HSE06 on r2SCAN geometries predicts that an In atom (bonded to 6 O and 1 H; to 6 O without the defect; 2.08 Å from the defect) at an O vacancy holding one H (charge -1; as H on metal; the missing O was bonded to 2 In, 1 Ga and 1 Zn; nearest metals In at 1.6 Å, In at 2.0 Å, Zn at 2.2 Å, Ga at 3.3 Å and Ga at 3.4 Å) in amorphous InGaZnO4 (remark: such values missed their lab check, which had only other elements; a learned potential made the glass; metals trap two of the electrons, and in HSE06 such forms are almost never as stable as charge +1) has a C_Q(¹¹⁵In) of -152 MHz.
r2SCAN+rVV10 predicts that a lone Ru adatom on Ru(0001) capped with one pseudomorphic Au monolayer (remark: the added element's arrangement is assumed) has a d(ad–Au), shortest, most stable site of 2.65 angstrom, an adsorption height at the most stable site, measured from the clean surface's topmost atom of 2.14 angstrom, a Bader charge in the ground-state adsorption site of 0.43 e and an adatom local spin magnetic moment, magnitude, by Hirshfeld analysis at the energetically most favourable site of 2.84 μ_B.
r2SCAN+rVV10 gives the 180° ferroelectric domain wall parallel to (010) in the polar orthorhombic (Pca2_1) phase of HfO₂ (with the tetragonal pattern reversed and the polar layers shifted by half a cell, at -3% biaxial strain across the polar axis) (remark: not checked against measurements; the cell's two walls differ) a wall energy of 338.4 mJ/m², a wall-migration barrier for the entire wall advancing one step, each O staying in its own cation tetrahedron of 339.0 mJ/m² and a threshold electric field for barrierless motion of the entire domain wall at 0 K (O stays in its cation tetrahedron) of 12 MV/cm.
RPBE//r2SCAN+rVV10 gives an inhibitor layer of hexamethyldisilazane (bound by SiMe3(NHSiMe3) → Si2C6H18N* + ½ H2) on clean W(110) surface (1.48 nm² surface unit cell) (remark: r2SCAN+rVV10 missed its lab check on layers' densities and losses; a molecule has in effect broken; its electronic state is in doubt) a ΔE_rxn per added molecule, 2 → 2.7 nm⁻² of 1.14 eV.
r2SCAN+rVV10 predicts that the reaction CF3COOH → O2CCF3* + H* (with the H going to the surface's N) on TiN (100), bare (1.16 nm² surface unit cell) (remark: not checked against measurements) has a reaction energy from the separated reactants to the adsorbed products of -2.09 eV.
transition-state theory on ωB97M-V//r2SCAN+rVV10 gives aniline adsorbed on H-terminated Si(110) (one H per top-layer Si atom) (1.25 nm² surface unit cell, gas-phase pressure of 10 Pa) (remark: not checked against measurements) a log₁₀ of the equilibrium fractional surface coverage of the undissociated molecule at 250 °C, reactions excluded of -7.6.
ωB97M-V//ωB97X-D3(BJ) predicts that the gas-phase insertion BCl3 + SiF2 → BCl2SiClF2 (remark: this method missed its lab check on activation energies) has an enthalpic barrier at 298 K from infinitely separated reactants along the singlet reaction path of 17.8 kJ mol⁻¹.
DFT-r2SCAN gives V_O near the interfaces of a HfO₂/SiO₂ bilayer on Si(001) (0.1 Å into the amorphous SiO2 from interface 3, the second interface of SiO2 with HfO2, total charge +1, reaction: H in the O vacancy → the vacancy + H on a nearby anion) (remark: one path at one site in one model; only H's modes are counted; not checked against measurements) a ZPE(TS) − ZPE(initial state), H isotope of -0.067 eV, a ZPE correction to the forward barrier (D) of -0.047 eV, a change in reverse barrier height due to zero-point energy, H case of -0.134 eV, a zero-point vibrational energy correction to the reverse activation barrier, deuterium isotope of -0.095 eV, a reaction ZPE change, products minus reactants, with ¹H of 0.067 eV and a zero-point energy correction to the reaction energy, with deuterium of 0.048 eV.
harmonic transition-state theory on RPBE//rev-vdW-DF2 gives the decomposition of surface-bound H₂ to 2 surface-bound hydrogen atoms on Mo(110) already carrying 8.9 Cl per nm² (1.12 nm² surface supercell) (remark: the layer rearranges into a higher form than its reference, and a lower one may exist) a log10 of the reverse rate coefficient in s⁻¹ per surface site at 300 °C, for unit coverages of the reacting species of 6.6.
ωB97M-V//r2SCAN+rVV10 gives the reaction O-H* + AlMe2Cl → O-AlMeCl* + CH4 (first ligand exchange) on α-cristobalite SiO2(101) with 4.9 single silanols per nm² (1.63 nm² cell) (remark: r2SCAN+rVV10 missed its lab check on barriers) a forward reaction barrier from the adsorbed state of 0.83 eV, an apparent activation energy (TS relative to the separated reactants) of -0.58 eV and an energy barrier of the reverse surface reaction, from adsorbed products of 2.36 eV.
optB88-vdW//r2SCAN+rVV10 predicts that MoO2Br2 adsorbed on a full inhibitor layer of acetic acid (bound by AcOH + NH2* → C2H3O2* + NH3; 4.3 per nm²), less one molecule per cell, on amorphous Si3N4 with 4.3 NH2 and 4.3 NH per nm² (1.16 nm² cell) (remark: not checked against measurements; one patch of a glass that a learned potential made; the slab has a lower form) has a molecular ΔE_ads (negative for binding) of -1.30 eV.
r2SCAN+rVV10 gives pseudomorphic Mo on bare MgO(100) (2 monolayers) a surface work function of 4.34 eV, a minimum first-layer–substrate O distance of 2.33 angstrom, a Bader atomic charge averaged over the first layer of -0.02 e, an unsigned Hirshfeld spin moment per atom in the outermost layer of 0.00 μ_B and an Ed − EF of the surface layer of -0.23 eV.
DFT-r2SCAN gives an O atom (bonded to 3 In; 3.53 Å from the defect) at interstitial H (charge -1; as H on metal; nearest metals Zn at 1.7 Å, Zn at 1.7 Å, In at 3.0 Å, In at 3.2 Å and Ga at 3.3 Å) in amorphous oxide with a metal composition of In:Ga:Zn = 3:1:2 (remark: such values missed their lab check; a learned potential made the glass; the structure isn't a minimum in HSE06; usually not the lowest form at this charge; includes a lasting rearrangement of the glass) a ¹⁷O QCC (C_Q) of 5.98 MHz and a quadrupolar asymmetry parameter ηQ of 0.50.
r2SCAN ΔSCF gives the (Si_Zr–Hᵢ) defect complex in monoclinic zirconium oxide (P2₁/c, #14) (charge +1, atom: Si with 4 O at 1.62 to 1.69 Å, part of the defect) (remark: such values missed their lab check; the frozen core may make Si's shifts 10 to 20% too large) a ΔEB(Si 2p) relative to Si_Zr (q = 0) of -0.10 eV, a Si 2p initial-state CLS vs. Si_Zr (q = 0) of -0.17 eV and a final-state relaxation contribution to the Si 2p BE shift (reference: Si on the Zr sublattice at charge 0) of 0.07 eV.
PBEsol (partly with r2SCAN force constants) + T-matrix and Boltzmann transport gives the point defect Pt_Si in 4H-carborundum (4H, Si(h) site, q = -1, 3 unpaired e⁻, no phonon–carrier scattering, defect density 1e20 cm⁻³, RTA at 300 K) (remark: the same calculation in r2SCAN missed its lab check on dopants that give free carriers; the defect's scattering is probably a little low; leaves out scattering by the defect's spin or reorientation; from a small supercell, whose images affect the defect strongly) a phonon frequency at 50% cumulative lattice thermal conductivity of 5.7 THz and a phonon mean free path ℓ at which the normalised accumulated κ is 50% of 110 nm.
DFT (LDA) predicts that Zn-Si co-doped wurtzite AlN with 16.7% Zn and 16.7% Si on the cation sites ((0001) growth plane, -3% biaxial strain, disorder represented by a single quasi-random Al₃₂Zn₈Si₈N₄₈ supercell) (remark: the same calculation in r2SCAN+rVV10 missed its lab check) has a k_t² of 1.9 %.